DFT results

According to PBEsol, Au$_{7}$Ga$_{2}$In$_{2}$ [C2/m, no. 12] (at 10 GPa) (remark: doubtful: the cell's symmetry or starting geometry may have kept it from a lower structure) has an a-axis lattice constant of 11.99 Å, a length of lattice vector b of 8.661 Å, a lattice parameter c of 4.031 Å, a calculated density of 14.77 g/cm³, an average nearest-neighbor distance ⟨d$_{NN}$⟩ of 2.574 Å and a smallest first-neighbour distance of gold of 2.505 Å.
According to MS0, AgIn$_{2}$Sb [P4/mmm, no. 123] has a formation energy of 0.10 eV per atom.
According to LDA, CS2 [R-3c] (at 1 GPa) has a hole conductivity effective mass (directional harmonic mean) of 1.471 mₑ.
At the PBEsol level, As$_{2}$CaCu$_{6}$ [P4/mmm, no. 123] (+3.38% shear strain between [110] and [001]) shows an average DOS within approximately ±0.2 eV of the Fermi level of 0.315 states/eV per atom, a total energy per atom referenced to zero strain of 1.875 meV/atom and a shear stress τ of 1.159 GPa.
At the DSH level, SrLaInO4 [I4mm] shows a computed minimum direct energy gap of 6.363 eV.
According to PBEsol, ordered Sr$_{0.5}$Ca$_{0.5}$Pt$_{3}$Al$_{2}$ [P6/mmm, no. 191] (on the lattice of SrCaPt6Ga4) (remark: doubtful) has an average DOS within approximately ±0.4 eV of the Fermi level of 0.268 states/eV per atom.
At the r2SCAN level, MgNi$_{5}$Sn [P4/mmm, no. 123] shows a C$_{33}$ of 218.0 GPa, a C$_{44}$ of 76.36 GPa and a Poisson's ratio from the Hill-averaged bulk and shear moduli of 0.356.
According to MS1, stannite Cu$_{2}$HgS$_{4}$Sn (at 8 GPa) has an atomic volume of 19.6 A^3/atom.
According to PBEsol, BiPbRb [P6$_{3}$mc, no. 186] (+1% biaxial strain in the (11-20) plane) has an atomic volume of 41.9 A^3/atom.
According to HSE06, LiPd$_{2}$Pt [P4/mmm, no. 123] has an incompressibility of 145 GPa.
At the r2SCAN level, Ga5PAs4 [Imm2] shows an a-axis lattice constant of 3.979 Å, a length of lattice vector b of 19.88 Å, a lattice parameter c of 5.617 Å, a calculated density of 5.077 g/cm³, an average nearest-neighbor distance ⟨d$_{NN}$⟩ of 2.417 Å and a smallest first-neighbour distance of phosphorus of 2.367 Å.
At the rVV10 level, C$_{6}$H$_{3}$I$_{3}$ [P2$_{1}$2$_{1}$2$_{1}$, no. 19] shows an electron effective mass m* of 1.17 mₑ.